DFT (LDA) predicts that ordered Ga$_{0.8}$In$_{0.2}$Sb (Imm2, #44) (remark: without LO-TO splitting) has a highest Γ-point phonon frequency of 225 cm⁻¹.

MACE-MPA-0 (machine-learned potential) gives Br6 Ca1 La1 Na1 (P3, #143) (remark: without LO-TO splitting) a highest Γ-point phonon frequency of 142 cm⁻¹.